hexagonal Ge3La2Ru6Si (space group P-6m2, hexagonal) ((0001) in-plane biaxial strain of -3.6%, no out-of-plane cell relaxation) was studied in GGA-PBEsol, where its density of states within about 0.4 eV of the Fermi level equals 0.835 states/eV per atom and its mean in-plane stress, positive in tension equals -16.75 GPa.
orthorhombic MoNbSi8W2 (space group Cmmm, orthorhombic) (under biaxial strain of -1.5% in the (100) plane) was studied in GGA-PBEsol (remark: doubtful: the average over energy may be far from the value at the Fermi level itself, and can even change the other way), where its density of states within about 0.4 eV of the Fermi level equals 0.227 states/eV per atom.
Within r²SCAN+rVV10, orthorhombic AlB5N3P3 (space group Amm2, orthorhombic) (remark: doubtful) is found to have a density of states within about 0.4 eV of the Fermi level of 0.134 states/eV per atom.
Within PBE+SOC, rhombohedral Nb6Zn7 (space group R-3m, rhombohedral) (under biaxial strain of -4.5% in the (0001) plane) is found to have a density of states within about 0.4 eV of the Fermi level of 0.620 states/eV per atom.
Within rev-vdW-DF2, trigonal As2B5GaN4 (space group P3m1, trigonal) (at p = 8 GPa) (remark: doubtful) is found to have a density of states within about 0.4 eV of the Fermi level of 0.110 states/eV per atom.
Ca2Cu6P5 (space group I4/mmm) (+2% biaxial strain in the (001) plane) was studied in GGA-PBE, where its density of states within about 0.4 eV of the Fermi level equals 0.208 states/eV per atom and its energy relative to the unstrained cell equals 4.803 meV/atom.
trigonal Se4SnTi (space group P-3m1, trigonal) was studied in r2SCAN meta-GGA, where its density of states within about 0.4 eV of the Fermi level equals 0.182 states/eV per atom.
Within PBE+D3, K4Ga4SSe7 (space group P3m1) (at 2 GPa) is found to have a density of states within about 0.4 eV of the Fermi level of 0.812 states/eV per atom.
orthorhombic Ca2In (space group Pnma, orthorhombic) was studied in PBE+D3(BJ), where its density of states within about 0.4 eV of the Fermi level equals 0.778 states/eV per atom.
Within MS2, Ga2PBr (space group P3m1) is found to have a density of states within about 0.4 eV of the Fermi level of 0.135 states/eV per atom.
monoclinic CrO2Pt (space group C2/m, monoclinic) (ε_[001] = +3.6%, uniaxial) was studied in DFT-LDA, where its density of states within about 0.4 eV of the Fermi level equals 0.275 states/eV per atom and its largest spin moment on one atom equals 2.333 μB.
Within r2SCAN meta-GGA, orthorhombic HfNTa (space group Pmn2_1, orthorhombic) (ordered Pmn21 structure with 42% unlike-atom pairs) is found to have a density of states within about 0.4 eV of the Fermi level of 0.335 states/eV per atom and an energy relative to the Pm order with 50% unlike pairs of 8.093 meV/atom.
Within rev-vdW-DF2, Hf2ZrNbO8 (space group P-4m2) (-1% biaxial strain in the (110) plane) (remark: doubtful) is found to have a density of states within about 0.4 eV of the Fermi level of 0.259 states/eV per atom.
Within GFN1-xTB (tight binding), rhombohedral C8Si7Ta (space group R3m, rhombohedral) is found to have a density of states within about 0.4 eV of the Fermi level of 0.190 states/eV per atom.
orthorhombic CN3Ti8 (space group C222, orthorhombic) was studied in GGA-PBE, where its density of states within about 0.4 eV of the Fermi level equals 0.524 states/eV per atom.
Within DFT-LDA, monoclinic Mo4SeTe7 (space group Pm, monoclinic) is found to have a density of states within about 0.4 eV of the Fermi level of 0.367 states/eV per atom.